DFT results

Calculations on AgCu4CoSn2 [Pmm2, #25] (ε_biax = -1% in the (010) plane) with optPBE-vdW (remark: doubtful) yield a net magnetization of 0.1 μB per atom.
With DFT (PBEsol), we obtain for TiCo5Al4 [P4/mmm] (+1% uniaxial strain along [110]) a net magnetization of 0.0 μB per atom.
Calculations on TiCo [Pm-3m, #221] with r2SCAN meta-GGA (remark: doubtful) yield a net magnetization of 0.4 μB per atom.
Measurements on unstrained MnPd2Sb (L2_1 Heusler, Fm-3m) find a saturation moment per atom of 1.1 μB. Calculations on MnPd2Sb [Fm-3m] (on the lattice of MnNi2Sb) with DFT (PBEsol) yield a net magnetization of 0.9 μB per atom.
With WC, we obtain for NiO [Fm-3m] (-0.8% biaxial strain in the (001) plane) (remark: not the ground state) a net magnetization of 0.8 μB per atom.
Calculations on CoPd2 [Cmcm, #63] (moments aligned ↑↑↓↓) with WC yield a net magnetization of 0.0 μB per atom.
Calculations on UCo2Ge2 [I4/mmm, #139] with DFT (PBEsol) yield a net magnetization of 0.5 μB per atom.
Calculations on MnGe3Te4 [R-3m, #166] with N12 yield a net magnetization of 0.6 μB per atom.
Calculations on BaFe2N4O14 [C2/c, #15] with HSE06 hybrid DFT yield a net magnetization of 0.3 μB per atom.
In the lab, MnGe (B20, P213) shows a saturation moment per atom of 0.95 μB (in a saturating field, 5 K, approximate; field-induced technical saturation above about 13 T, helimagnet, magnetization curves). With WC, we obtain for MnGe [P6/mmm, #191] (FM) a net magnetization of 1.0 μB per atom.
Calculations on VSe2 [P-3m1, #164] (AFM stacking of FM (10-11) layers) with HSE06+D3(BJ) (remark: doubtful) yield a net magnetization of 0.0 μB per atom.
With r2SCAN+D3(BJ), we obtain for Sr3Ru2O7 [I4/mmm] (+1% biaxial strain in the (110) plane) a net magnetization of 0.3 μB per atom.